{"compound": "CoAl₂O₄(100)/monoclinic Al₂O₃(100) heterojunction", "method": "r²SCAN+rVV10 with HSE06 band edges", "valence offset (film less substrate) [eV]": -0.657, "conduction offset (film less substrate) [eV]": -2.21}
{"compound": "WO₃(001)/La₄Ti₃O₁₂(101̄4) heterojunction", "method": "r²SCAN+rVV10 with HSE06 band edges", "valence offset (film less substrate) [eV]": -0.749, "conduction offset (film less substrate) [eV]": -3.58}
{"compound": "MgF₂(100)/LiTaO₃(112̄0) heterojunction", "method": "r²SCAN+rVV10 with HSE06 band edges", "valence offset (film less substrate) [eV]": -2.11, "conduction offset (film less substrate) [eV]": 2.28}
{"compound": "MoO₃(100)/KErTe₂(101̄4) heterojunction", "method": "r²SCAN+rVV10 with HSE06 band edges", "remark": "4f levels left out", "valence offset (film less substrate) [eV]": -3.04, "conduction offset (film less substrate) [eV]": -1.48}
{"compound": "P63mc PbI2(0001) [4H polytype] on P63/mmc BN(0001)", "method": "r²SCAN+rVV10 with HSE06 band edges", "valence offset (film less substrate) [eV]": 0.269, "conduction offset (film less substrate) [eV]": -3.05}
{"compound": "RbCl(100)/AgGaTe₂(101) heterojunction", "method": "r²SCAN+rVV10 with HSE06 band edges", "valence offset (film less substrate) [eV]": -2.56, "conduction offset (film less substrate) [eV]": 2.68}
{"compound": "NaCl(110)/Sc₂Se₃(001) heterojunction", "method": "r²SCAN+rVV10 with HSE06 band edges", "valence offset (film less substrate) [eV]": -3.62, "conduction offset (film less substrate) [eV]": 1.82}
{"compound": "CdCl₂(0001)/AlGaAs₂(112) [zincblende (110)] heterojunction", "method": "r²SCAN+rVV10 with HSE06 band edges", "valence offset (film less substrate) [eV]": -3.38, "conduction offset (film less substrate) [eV]": -0.264}
{"compound": "AgAuF₄(110)/BaNb₂O₆(010) heterojunction", "method": "r²SCAN+rVV10 with HSE06 band edges", "valence offset (film less substrate) [eV]": 0.111, "conduction offset (film less substrate) [eV]": -1.93}
{"compound": "P63/mmc BN(0001) on P42/nmc HfO2(001)", "method": "r²SCAN+rVV10 with HSE06 band edges", "valence offset (film less substrate) [eV]": 2.50, "conduction offset (film less substrate) [eV]": 1.71}
{"compound": "Mg₂Si(110)/SrAl₄O₇(001) heterojunction", "method": "r²SCAN+rVV10 with HSE06 band edges", "valence offset (film less substrate) [eV]": 3.98, "conduction offset (film less substrate) [eV]": -1.08}
{"compound": "ZnO(112̄0)/Cu₃TaS₄(100) heterojunction", "method": "r²SCAN+rVV10 with HSE06 band edges", "valence offset (film less substrate) [eV]": -0.462, "conduction offset (film less substrate) [eV]": -0.787}